Simulation summary

Compound, Space group, System, Functional, Remark, Result
V2TaN3, "R32, no. 155", at the lattice parameters of TaW2N3, MS-B86bl, -, "near-Fermi-level density of states (DOS, window half-width ≈ 0.2 eV) 0.079 states/eV per atom"
Rh3Pt, "Pmm2, no. 25", at the lattice parameters of PtAu3, r2SCAN, -, "near-Fermi-level density of states (DOS, window half-width ≈ 0.2 eV) 2.372 states/eV per atom; mean Fermi speed 2.524 10⁵ m/s; polarization-averaged intraband plasma energy 6.207 eV; (ρλ)_avg over directions 4.480 10⁻¹⁶ Ω m²"
Mg2Cd2S3Se, "Pmm2, no. 25", -, HSE06, -, calculated minimum direct energy gap 2.814 eV
Ga4Se5S, "Cm, no. 8", -, r²SCAN+D4, -, alloy formation enthalpy from the Cm parent compounds Ga2S3 and Ga2Se3 4.831 meV per atom
TlYGeCl6, "P312, no. 149", -, r²SCAN+SOC, -, ΔHf -1.71 eV atom⁻¹
InAl3P3Bi, "P3m1, no. 156", at 3 GPa, r2SCAN, -, volume 23.4 Å3/atom
awaruite (FeNi3), -, [110] axis strained uniaxially by -1%, PBEsol+DMFT, -, long-time d-shell moment in the paramagnet (maximum over sites) 2.541 μ_B; largest instantaneous d-shell moment m_inst 2.757 μ_B
ZrGeO4, "Cmmm, no. 65", -2.25% equibiaxial strain in (010), r2SCAN, -, strain energy per atom 26.54 meV per atom; average in-plane stress (tensile positive) -17.31 GPa
TiGe3C4, "P3m1, no. 156", -, GFN1-xTB (tight binding), -, second-order elastic constant C13 81.21 GPa; second-order elastic constant C33 295.2 GPa; second-order elastic constant C44 59.70 GPa; Poisson's ratio (Voigt–Reuss–Hill average) 0.280; longitudinal sound speed in the polycrystalline material 7.062 km s⁻¹; S-wave velocity of the polycrystalline material 3.902 km s⁻¹
InPt5, "P-62m, no. 189", +1.6% equibiaxial strain in (0001), PET-OMat-S (machine-learned potential), without LO-TO splitting, highest-frequency Γ mode without LO–TO splitting 176 cm^-1
V, "Fd-3m, no. 227", -, rSCAN, -, "near-Fermi-level density of states (DOS, window half-width ≈ 0.2 eV) 1.438 states/eV per atom"
Ga2NiCuCa, "I-4m2, no. 119", -, HSEsol, -, lowest zone-center optical phonon frequency (negative if imaginary) 41.47 cm^-1
Au4Nb, "I4/m, no. 87", -, PET-OMat-S (machine-learned potential), -, volume 17.8 Å3/atom
Al3RhCa2, "R-3m, no. 166", -, r2SCAN, -, ΔHf -0.55 eV atom⁻¹
Ba2SiS4, "P21/m, no. 11", at the lattice parameters of Sr2SiS4, HSE06, -, calculated energy gap 3.84 eV
AlFe2Zr2, "Immm, no. 71", [100] axis strained uniaxially by +3%, HSE06, without LO-TO splitting, highest-frequency Γ mode without LO–TO splitting 324 cm^-1
RhLiF4, "Cmmm, no. 65", [010] axis strained uniaxially by +2.4%, LDA, -, strain energy per atom 1.354 meV per atom; uniaxial stress (tension positive) 1.651 GPa
Ti5Mg, "P-6m2, no. 187", at 10 GPa, optB88-vdW, -, "near-Fermi-level density of states (DOS, window half-width ≈ 0.2 eV) 1.002 states/eV per atom"
NbHfC, "R3m, no. 160", -, HSE06, -, bulk modulus 185 GPa
Cu2NaKSe2, "P-3m1, no. 164", -3% equibiaxial strain in (0001), HSE06, -, volume 21.5 Å3/atom
B4N2PAs, "P3m1, no. 156", at 3 GPa, GFN1-xTB (tight binding), -, lowest zone-center optical phonon frequency (negative if imaginary) 128.9 cm^-1
Ta2SrBa3Se9, "P-3m1, no. 164", -, TM, -, volume 30.7 Å3/atom
CdHg3STe3, Amm2, -, HISS, -, calculated energy gap 0.49 eV
NbHfCo4Si4, "Cmmm, no. 65", -, HISS, -, volume 12.5 Å3/atom